Computed values

According to r²SCAN, an O atom (bonded to 4 In; 3.16 Å from the defect) at interstitial H (charge -1; as H on metal; nearest metals In at 1.8 Å, In at 2.3 Å, Ga at 3.2 Å, Zn at 3.5 Å and Ga at 3.5 Å) in amorphous InGaZnO4 of low density (5.53 g/cm³) (remark: not checked against measurements; a learned potential made the glass; usually not the lowest form at this charge; without the cell's charged background, about 0.2 eV higher per unit of positive charge; with the core hole its sign may differ) has an O 1s binding energy shift without final-state effects, relative to the O average in the defect-free film of -0.17 eV and an O 1s BE shift (initial state only, same atom, defective minus pristine) of -0.22 eV. At the HSE06 level, a F–Cl defect pair (F$_{O}$–Cl$_{O}$) in monoclinic zirconia (lowest-energy configuration for each charge state) (remark: the supercell may bias an open shell's anisotropy; not checked against measurements) shows a (+1/0) charge transition level above the VBM at -1.5% hydrostatic volume change of 4.937 eV, a (+1/0) charge transition level above the VBM at +1.5% hydrostatic volume change of 4.924 eV, a CTL (+1/0) referenced to the valence band edge, -2% in-plane biaxial strain on (001) of 5.035 eV, a CTL (+1/0) referenced to the valence band edge, +2% in-plane biaxial strain on (001) of 4.863 eV, a CTL (+1/0) referenced to the valence band edge at -1% strain, uniaxial loading along [100] of 4.934 eV and a CTL (+1/0) referenced to the valence band edge at +1% strain, uniaxial loading along [100] of 4.900 eV. According to r²SCAN+rVV10, the reaction O-MoCl4* + NH3 → O-MoCl3(NH2)* + HCl (co-reactant's ligand exchange; following O-H* + MoCl5 → O-MoCl4* + HCl; the grafted Mo is bonded to one O of the surface) on α-cristobalite SiO$_{2}$(101) with single silanols (one OH per surface Si) at 4.9 per nm² (1.63 nm² slab cell) (remark: not checked against measurements) has an energy of adsorption before reaction, with negative values for bound states of -1.52 eV, a reaction energy ΔE, separated reactants → separated products of 0.35 eV, a ΔE$_{rxn}$ from the separated reactants to the separated products, at the most favourable site found of 0.07 eV, a product-complex energy relative to the separated reactants (products adsorbed, not yet desorbed) of -0.18 eV and a product desorption energy of 0.53 eV. At the ωB97M-V//ωB97X-D3(BJ) level, Cl⁻ formation from gas-phase AsCl$_{2}$(NCO)⁻ by neutral loss of AsCl(NCO) (remark: not checked against measurements) shows an energy change on dissociation at 0 K of 1.45 eV. According to PBEsol on r²SCAN geometries, the (111) ISF in zinc selenide in F$\bar{4}$3m (n = 2×10²⁰ cm⁻³) (remark: not checked against measurements) has a planar fault energy of 21.8 mJ/m². According to HSE06 at r²SCAN's lattice, B on Si's site next to interstitial C in 4H-SiC in P63mc (4H polytype, charge 0, Cs symmetry) has a length of the shortest B–C bond at the defect center of 1.460 Å. According to PBEsol ΔSCF on r²SCAN+rVV10 geometries, a C atom (in C2H5Al; bonded to 3 H and C) of reacted AlEt3 (split into C2H5Al (on W) and 2 × C2H5 (on W)) on W(110) (clean surface) (at a coverage of 0.88/nm²) (remark: not checked against measurements; other products may be lower; the hole is probably overscreened in this small cell; a charge-transfer final state, so the main line may lie higher) has a core-level C 1s binding-energy shift (relative to C bonded to 3 H and C in gaseous AlEt3, after adding the adsorbate-free surface's work function) of -0.35 eV. According to harmonic transition-state theory on optB88-vdW//rev-vdW-DF2, the elementary step MoO$_{2}$Br$_{2}$* → MoOBr$_{2}$* + O* on O-covered Mo(110) with 8.0 preadsorbed O atoms per nm² (simulation cell of 1.12 nm² in the surface plane) (remark: the same calculation in rev-vdW-DF2 missed its lab check on clean surfaces' barriers; the barrier may be far too high, as the path may not begin at the reactant's lowest pose; the saddle has no imaginary mode on a rigid slab; the layer rearranges into a higher form than its reference, and a lower one may exist) has a log10(k$_{rev}$/s⁻¹) at 300 °C, per site at unit coverages of 8.2 and a log10 of the reactive uptake coefficient at 300 °C, excluding site blocking by the layer of 0.0. According to HSE06, Mg on Al's site next to interstitial H in α-Al2O3 in R-3c (charge -1, spin 1/2, about C3 symmetry, nucleus: O with 4 Al at 1.88 to 1.99 Å and 1 H at 2.03 Å, 2.03 Å from the atom with the most spin, mean of 3 alike) (remark: this charge is never the stable one) has a smallest-magnitude principal value of the ¹⁷O hyperfine tensor of -30.7 MHz, an intermediate-magnitude principal value of the ¹⁷O hyperfine tensor of -30.8 MHz, a largest-magnitude principal value of the ¹⁷O hyperfine tensor of -60.6 MHz and a core correction A$_{1c}$ to the ¹⁷O Fermi-contact hyperfine coupling of 7.42 MHz. At the transition-state theory on optB88-vdW//r²SCAN+rVV10 (no better than guessing on published processes) level, the initial uptake of bis(ethylcyclopentadienyl)ruthenium after the inhibitor benzotriazole (100 Pa; a full layer wherever it stays) on bare Ru(0001) versus methylated amorphous SiO2 (a model of SiOCH), with 2.8 Si-CH3 and 1.4 OH per nm² (precursor at 10 Pa) (remark: r2SCAN+rVV10 missed its lab check on sticking probabilities; first steps on ideal surfaces, not a film's selectivity; one patch of a glass that a learned potential made; the slab may have a lower form; this approach missed its lab check on selectivity; uptake on Ru(0001) may be too high; uptake on SiOCH may be too high) shows a log10(R_Ru(0001)/R_SiOCH) for uptake at 250 °C of 14.7 and a log10(R_Ru(0001)/R_SiOCH) for uptake at 350 °C of 12.2. At the r²SCAN level, a N–N defect pair (N$_{i}$–N$_{i}$) in m-hafnium oxide (charge state +2, at the O site coordinated by 3 Hf at 2.04–2.14 Å) shows a q$_{Bader}$(O) for one atom 4.0 Å from the defect center of -1.32 e, a q$_{Bader}$(O) for one atom 4.3 Å from the defect center of -1.32 e and a q$_{Bader}$(O) for one atom 4.6 Å from the defect center of -1.32 e. According to HSE06, an As dangling bond (backed by two Ga and one As) near the interface of Al2O3 on As-terminated GaAs(001) (1.2 Å into the GaAs from interface 1, the upper As-terminated (001) face of GaAs against Al2O3, total charge +1, reaction: As-H + H in a bond of the channel → bare As + H2) (remark: one path at one site in one model; the bonds that change differ from those named; an end point may not be fully relaxed; not checked against measurements) has an energy difference between final and initial states, E$_{f}$ − E$_{i}$ of 1.49 eV.